Simulation summary

Within r2SCAN+D3(BJ), SSeTa (R3m) is found to have a density of states within about 0.2 eV of the Fermi level of 0.748 states/eV per atom and a mean Fermi velocity of 2.741 10⁵ m/s. Within r2SCAN+SOC, a neutral platinum-on-germanium antisite (Pt_{Ge}) (site 2 of 3) in Ca2Ge4NbPt3 (P-4m2) (30 atoms per supercell) is found to have a density of states within about 0.4 eV of the Fermi level of 0.479 states/eV per atom. A neutral Ag vacancy in K4AgAuP2 (C2/m) (32-atom cell) was studied in DFT-PBEsol (remark: doubtful: the moment doesn't fit the electron count, so bands are partly filled on this k-mesh), where its net spin moment of the cell equals 0.554 μB and its largest spin moment on one atom equals 0.102 μB. Co3Fe3Mn (11-20) (R3m) (t_film = 6.1 Å) was studied in DFT (r2SCAN) (remark: doubtful), where its work function equals 4.02 eV. AlRh2Ti (I4/mmm) was studied in DFT (r2SCAN), where its volume equals 14.0 Å³/atom. Cr5Al (Cmmm) was studied in DFT (r2SCAN) (remark: doubtful), where its volume equals 13.3 Å³/atom. CrIr5 (010) (Cmmm) (t_film = 22.7 Å) was studied in mBEEF, where its net magnetic moment equals 0.22 μB/atom. Within HISS, the (11-20) surface of Sn2GeSe3 (P3m1) (8.2 Å film) is found to have an ionization energy of 5.17 eV. Within hybrid DFT (HSE06), YScIn2N4 (Cmmm) is found to have a calculated widest gap near the Fermi level of 0.983 eV and a calculated gap between filled and empty levels of 0.983 eV. KSe2Tl (I4/mcm) was studied in PET-MAD-S 1.6 (machine-learned potential), where its volume equals 29.6 Å³/atom. Within hybrid DFT (HSE06), BaCaCuO3 (100) (C2/m) (t_film = 12.4 Å) is found to have a calculated band gap of 0.00 eV. CoCuPt2 (100) (I4/mmm) (t_film = 3.8 Å) was studied in DFT-PBEsol, where its net magnetic moment equals 0.70 μB/atom. Within DFT-PBEsol, BaGe2Sn2 (100) (I4/mmm) (t_film = 4.9 Å) is found to have a work function of 3.66 eV. Within PBEsol+DMFT, manganese at the aluminum position (Mn_{Al}) in 2H-AlCuO2 (P6_3/mmc) (1/8 substitution) is found to have a largest lasting moment of a d shell in the paramagnet of 3.888 μB and a largest instantaneous moment of a d shell of 3.962 μB. Within DFT-PBEsol, platinum at the palladium position (Pt_{Pd}) (site 2 of 3) in NbPd5 (C2/m) (20% Pt doping) is found to have a density of states within about 0.4 eV of the Fermi level of 0.798 states/eV per atom. Al3Nb2 (100) (C2/m) (t_film = 6.9 Å) was studied in DFT-PBEsol (remark: doubtful), where its work function equals 4.07 eV.